Computed values

ZnTe (F-43m), +2.25% equibiaxial strain in (111), other strain components zero by MS2 → energy relative to the unstrained cell 9.865 meV/atom, mean in-plane stress, positive in tension 2.496 GPa
Si2Ge3C (Imm2), (001)-plane biaxial strain: +0.5% by HSE06 hybrid DFT → energy relative to the unstrained cell 0.550 meV/atom, mean in-plane stress, positive in tension 0.985 GPa
rhombohedral double perovskite TaBiBa2O6, (10-10)-plane biaxial strain: -2% by r2SCAN meta-GGA → energy relative to the unstrained cell 6.899 meV/atom, mean in-plane stress, positive in tension -3.942 GPa
Ag3Zr2 (P4/nmm), (100)-plane biaxial strain: -2% by PET-MAD-S 1.6 (machine-learned potential) → energy relative to the unstrained cell 1.564 meV/atom, mean in-plane stress, positive in tension -0.739 GPa
3R-MoS2 (R3m), +2% uniaxial strain along [1-100], other dimensions held by DFT-LDA → energy relative to the unstrained cell 5.110 meV/atom, uniaxial stress, positive in tension 4.772 GPa
4H-SnS2 (P63mc), -3.6% uniaxial strain along [11-20], other dimensions held by PET-OMat-S+D3(BJ) (machine-learned potential) → energy relative to the unstrained cell 12.92 meV/atom, uniaxial stress, positive in tension -5.279 GPa
InGaSeTe (P3m1), -1.5% biaxial strain in the (0001) plane by rVV10 → energy relative to the unstrained cell 3.270 meV/atom, mean in-plane stress, positive in tension -1.139 GPa
Cs2TiSe3 (Cmcm), -1% biaxial strain in the (010) plane by r2SCAN meta-GGA → energy relative to the unstrained cell 0.994 meV/atom, mean in-plane stress, positive in tension -0.454 GPa
GaBAs2 (P3m1), +2.4% equibiaxial strain in (0001), other strain components zero by PET-OMAD-S+D3(BJ) (machine-learned potential) → energy relative to the unstrained cell 13.00 meV/atom, mean in-plane stress, positive in tension 4.597 GPa
Sc2SSe2 (Immm), (001)-plane biaxial strain: -1.5% by r2SCAN meta-GGA → energy relative to the unstrained cell 5.670 meV/atom, mean in-plane stress, positive in tension -2.554 GPa
SnPtScLi (F-43m), +3% equibiaxial strain in (001), other strain components zero by r2SCAN meta-GGA → energy relative to the unstrained cell 21.43 meV/atom, mean in-plane stress, positive in tension 6.482 GPa
MgTiIrAl (F-43m), +0.8% biaxial strain in the (001) plane by r2SCAN meta-GGA → energy relative to the unstrained cell 1.023 meV/atom, mean in-plane stress, positive in tension 1.479 GPa
ordered In0.5Al2.5N2As (R3), (0001)-plane biaxial strain: +1.6% by DFT-LDA → energy relative to the unstrained cell 6.218 meV/atom, mean in-plane stress, positive in tension 3.960 GPa
Al2GaN3 (P6_3mc), (0001)-plane biaxial strain: +0.5% by SCAN+rVV10 → energy relative to the unstrained cell 0.756 meV/atom, mean in-plane stress, positive in tension 2.384 GPa
SnPb4STe4 (R-3m), (10-10)-plane biaxial strain: +1% by DFT (PBEsol) → energy relative to the unstrained cell 1.451 meV/atom, mean in-plane stress, positive in tension 0.736 GPa
Al2NP (Pmc2_1), (010)-plane biaxial strain: -1% by PET-OMat-S (machine-learned potential) → energy relative to the unstrained cell 2.019 meV/atom, mean in-plane stress, positive in tension -2.144 GPa
ottemannite Sn2S3 (Pnma), (001)-plane biaxial strain: -1.5% by r2SCAN+rVV10 → energy relative to the unstrained cell 2.506 meV/atom, mean in-plane stress, positive in tension -1.144 GPa
ordered In0.4Al0.6As0.6P0.4 (R3m), (0001)-plane biaxial strain: +1% by r2SCAN+D4 → energy relative to the unstrained cell 2.372 meV/atom, mean in-plane stress, positive in tension 1.577 GPa
ordered Mg0.5Zn0.5Te (P-4m2), (001)-plane biaxial strain: -0.75% by DFT (PBEsol) → energy relative to the unstrained cell 0.535 meV/atom, mean in-plane stress, positive in tension -0.378 GPa
ordered PbS0.5Se0.5 (C2/m), -3% equibiaxial strain in (001), other strain components zero by DFT (PBEsol) → energy relative to the unstrained cell 23.61 meV/atom, mean in-plane stress, positive in tension -5.014 GPa
AlBN2 (Cm), +1% biaxial strain in the (010) plane by SCAN+rVV10 → energy relative to the unstrained cell 2.531 meV/atom, mean in-plane stress, positive in tension 5.231 GPa
AuKO2 (Cmcm), (001)-plane biaxial strain: +1.5% by optB88-vdW → energy relative to the unstrained cell 1.747 meV/atom, mean in-plane stress, positive in tension 0.957 GPa
AlCuNiTi (F-43m), (001)-plane biaxial strain: +1% by MACE-MPA-0 (machine-learned potential) → energy relative to the unstrained cell 1.139 meV/atom, mean in-plane stress, positive in tension 1.402 GPa
GaAgMg2Te4 (I-42m), uniaxial [001] strain of +3% by TM → energy relative to the unstrained cell 1.707 meV/atom, uniaxial stress, positive in tension 0.701 GPa